{"compound": "TiAu4", "space_group": "I4/m, no. 87", "system": "(121) facet", "method": "r²SCAN", "work function [eV]": 4.95}
{"compound": "Sr4Pd3Ge", "space_group": "Amm2, no. 38", "method": "r²SCAN", "bulk modulus [GPa]": 39}
{"compound": "RuGa31Sb24As8", "space_group": "Cm, no. 8", "method": "r²SCAN+rVV10", "density [g/cm³]": 5.61, "energy above competing phases [meV/atom]": 51, "cohesive energy [eV/atom]": 3.22, "states at Fermi level [per eV per atom]": 0.00}
{"compound": "CdZn4S5", "space_group": "I-4", "system": "(312) surface", "method": "r²SCAN+rVV10", "semilocal ionisation energy [eV]": 6.33, "semilocal electron affinity [eV]": 3.95}
{"compound": "beta-zinc pyrovanadate", "space_group": "C2/m, no. 12", "system": "(110) facet", "method": "r²SCAN+rVV10", "surface energy [J/m²]": 0.67}
{"compound": "CuPtSbS2", "space_group": "Cmc2_1, no. 36", "system": "(130) facet", "method": "r²SCAN", "surface energy [J/m²]": 0.60}
{"compound": "Mg3SeS2", "space_group": "P-3m1, no. 164", "system": "(01-13) facet", "method": "r²SCAN", "surface energy [J/m²]": 0.57}
{"compound": "BiIn3S6", "space_group": "P2_1/m, no. 11", "method": "the study of doping limits (r²SCAN+rVV10, against HSE06's band edges)", "n-type doping limit below the conduction-band bottom [eV]": 0.47, "p-type doping limit above the valence-band top [eV]": 0.87}
{"compound": "Mg2Ge3O8", "space_group": "C2/m, no. 12", "method": "r²SCAN", "density [g/cm³]": 4.88, "energy above competing phases [meV/atom]": 37, "cohesive energy [eV/atom]": 5.10}
{"compound": "Cu2ZnSnTe2Se2", "space_group": "C2, no. 5", "method": "r²SCANh", "volume [Å³ per atom]": 25.7}
{"compound": "DyPd7Au4", "space_group": "P4/mmm", "method": "r²SCAN", "formation energy [eV per atom]": -0.36}
{"compound": "Ba4Ga4SnSe12", "space_group": "P-42_1c, no. 114", "method": "the study of doping limits (r²SCAN+rVV10, against HSE06's band edges)", "n-type doping limit below the conduction-band bottom [eV]": 0.993}
{"compound": "La7Ir3", "space_group": "P6_3mc, no. 186", "method": "r²SCAN", "remark": "another defect is cheaper", "energy of the cheapest swap of two unlike atoms [eV]": 1.48}
{"compound": "NpCo2Si2", "space_group": "I4/mmm, no. 139", "method": "r²SCAN", "volume [Å³ per atom]": 14.7}
{"compound": "Pr3AlN", "space_group": "Pm-3m, no. 221", "system": "(100) facet", "method": "r²SCAN", "surface energy [J/m²]": 0.98}
{"compound": "TiPtSi", "space_group": "Pnma, no. 62", "method": "r²SCAN", "volume [Å³ per atom]": 14.8}
{"compound": "MgZnSnO4", "space_group": "Imma, no. 74", "method": "G0W0@r²SCAN", "computed excess of the least direct gap over the band gap by G0W0, before the exciton [eV]": 0.05}
{"compound": "Cu2HgGeSe2S2", "space_group": "C2, no. 5", "system": "Li at an interstitial site (Li_i)", "method": "the study of a defect (r²SCAN, against HSE06's band edges)", "defect's formation energy in mid-gap, under the growth that favours it [eV]": 0.63, "interstitial's formation energy in mid-gap, from its element [eV]": -1.39}
{"compound": "NdSI", "space_group": "R-3m", "method": "r²SCAN+rVV10", "volume [Å³ per atom]": 33.7}
{"compound": "BaAl5", "space_group": "P6/mmm, no. 191", "method": "r²SCAN+rVV10", "density [g/cm³]": 3.49, "energy above competing phases [meV/atom]": 74, "cohesive energy [eV/atom]": 3.65, "states at Fermi level [per eV per atom]": 0.40}
{"compound": "Mn5Pd", "space_group": "Cmmm, no. 65", "method": "r²SCAN", "volume [Å³ per atom]": 14.6}
{"compound": "Sc3Pt5", "space_group": "Cmmm, no. 65", "method": "r²SCAN", "formation energy [eV per atom]": -1.22}
{"compound": "LaSnO", "space_group": "P4/nmm, no. 129", "system": "(100) facet", "method": "r²SCAN", "work function [eV]": 2.67}
{"compound": "Sr3La(CN2)2F5", "space_group": "P1, no. 1", "method": "r²SCAN+rVV10", "net magnetic moment [μB per atom]": 0.00}